DFT results

According to PBEsol, ordered CuCNSe0.5S0.5 (P3m1) has a harmonic mean of the directional hole effective masses of 0.620 m₀ and a median of the optical transition energies of 4.952 eV.